Computed values

PBEsol run on V2W2CN3 (Pmm2), -1% biaxial strain in the (001) plane finished: maximum distance from W to its first-shell neighbors = 2.160 angstrom, strain component in the direction normal to (001) = 0.581 %
PBEsol run on ordered W0.25Mo0.75Ru3 (Pmm2) finished: maximum distance from W to its first-shell neighbors = 2.721 angstrom
PBEsol run on WMoGeSi3 (Pm), -1% biaxial strain in the (001) plane finished: maximum distance from W to its first-shell neighbors = 2.734 angstrom, strain component in the direction normal to (001) = 0.432 %
PBEsol run on NbW6 (Fmmm), -3% uniaxial strain along [100] finished: maximum distance from W to its first-shell neighbors = 3.243 angstrom, mean strain normal to the load axis = 0.842 %
rVV10 run on ordered W0.25Mo0.75Se0.5Te1.5 (Imm2) finished: maximum distance from W to its first-shell neighbors = 2.758 angstrom
PBEsol run on W3Mo3B2P2 (Amm2), +2% biaxial strain in the (001) plane finished: maximum distance from W to its first-shell neighbors = 3.133 angstrom, strain component in the direction normal to (001) = -1.448 %
PBEsol run on WMo2Si6 (C222) finished: maximum distance from W to its first-shell neighbors = 2.658 angstrom
PBE run on ordered W0.5Mo0.5O3 (Pmm2), +2.4% biaxial strain in the (001) plane finished: maximum distance from W to its first-shell neighbors = 1.949 angstrom, strain component in the direction normal to (001) = -2.130 %
PBE run on ordered WGe0.2Si1.8 (Fmm2), -1.6% uniaxial strain along [010] finished: maximum distance from W to its first-shell neighbors = 2.679 angstrom, mean strain normal to the load axis = 0.228 %
PBEsol run on NbW (Cmmm), -0.75% uniaxial strain along [010] finished: maximum distance from W to its first-shell neighbors = 2.788 angstrom, mean strain normal to the load axis = 0.282 %
PBE run on TiWO5 (Pmn2_1), +0.75% biaxial strain in the (100) plane finished: maximum distance from W to its first-shell neighbors = 2.176 angstrom, strain component in the direction normal to (100) = -0.422 %
r2SCAN run on ordered W0.75Mo0.25Ge0.25Si1.75 (Cm), +2.4% biaxial strain in the (001) plane finished: maximum distance from W to its first-shell neighbors = 2.710 angstrom, strain component in the direction normal to (001) = -0.838 %
PBE run on W3Mo4 (Fmmm), +1.6% biaxial strain in the (001) plane finished: maximum distance from W to its first-shell neighbors = 2.793 angstrom, strain component in the direction normal to (001) = -1.401 %
r²SCAN+D3(BJ) run on TaWMo2Se8 (Pmm2), +0.75% biaxial strain in the (010) plane finished: maximum distance from W to its first-shell neighbors = 2.547 angstrom, strain component in the direction normal to (010) = -0.292 %
PBE+D3(BJ) run on NbWMo2S8 (Cm), -1.2% uniaxial strain along [010] finished: maximum distance from W to its first-shell neighbors = 2.403 angstrom, mean strain normal to the load axis = 0.239 %
PBEsol run on ZrW3Si4 (Pmm2), -0.5% uniaxial strain along [010] finished: maximum distance from W to its first-shell neighbors = 2.655 angstrom, mean strain normal to the load axis = 0.278 %
PBE run on TaWMo2 (P2/m), -1% biaxial strain in the (001) plane finished: maximum distance from W to its first-shell neighbors = 2.803 angstrom, strain component in the direction normal to (001) = 0.983 %
rVV10 run on WMo3O12 (Pm), -2.4% biaxial strain in the (001) plane finished: maximum distance from W to its first-shell neighbors = 2.017 angstrom, strain component in the direction normal to (001) = 4.149 %
PBE run on IrWO5 (Amm2), +1.6% biaxial strain in the (001) plane finished: maximum distance from W to its first-shell neighbors = 2.043 angstrom, strain component in the direction normal to (001) = -0.580 %
rev-vdW-DF2 run on ordered W0.25Mo0.75Te2 (Imm2), -1.2% biaxial strain in the (001) plane finished: maximum distance from W to its first-shell neighbors = 2.735 angstrom, strain component in the direction normal to (001) = 0.407 %
PBE run on W2GeSi3 (Imma) finished: maximum distance from W to its first-shell neighbors = 2.721 angstrom
PBEsol run on Ti2W3Cu (C2), at 3 GPa finished: maximum distance from W to its first-shell neighbors = 2.918 angstrom, ΔV/V0 = -1.374 %
r²SCAN+D3(BJ) run on orthorhombic WTe2, +2% uniaxial strain along [010] finished: maximum distance from W to its first-shell neighbors = 2.875 angstrom, mean strain normal to the load axis = -0.582 %
PBE run on ordered W0.5Mo0.5As0.5P0.5 (Pmm2) finished: maximum distance from W to its first-shell neighbors = 2.574 angstrom
PBEsol run on WCoPtNi (Pmmm), +0.8% biaxial strain in the (001) plane finished: maximum distance from W to its first-shell neighbors = 2.679 angstrom, strain component in the direction normal to (001) = -0.831 %
r2SCAN run on NbWCN (Pmma), -3% biaxial strain in the (001) plane finished: maximum distance from W to its first-shell neighbors = 2.183 angstrom, strain component in the direction normal to (001) = 1.865 %
r2SCAN run on ordered W0.875Mo0.125 (C2/m), +2.4% biaxial strain in the (001) plane finished: maximum distance from W to its first-shell neighbors = 2.807 angstrom, strain component in the direction normal to (001) = -1.855 %
PBEsol run on W2NbMoGe2Si6 (Pm), +2% biaxial strain in the (001) plane finished: maximum distance from W to its first-shell neighbors = 2.718 angstrom, strain component in the direction normal to (001) = -0.758 %
PBE run on W3O8 (Cmmm) finished: maximum distance from W to its first-shell neighbors = 2.138 angstrom
PBE run on WMo2 (Fmmm), +1% uniaxial strain along [010] finished: maximum distance from W to its first-shell neighbors = 2.763 angstrom, mean strain normal to the load axis = -0.309 %
PBE run on SnWO5 (Pmc2_1), -0.8% biaxial strain in the (100) plane finished: maximum distance from W to its first-shell neighbors = 1.887 angstrom, strain component in the direction normal to (100) = -0.005 %
r2SCAN run on Ti2W3 (Fmmm), -1.5% biaxial strain in the (010) plane finished: maximum distance from W to its first-shell neighbors = 2.770 angstrom, strain component in the direction normal to (010) = 1.397 %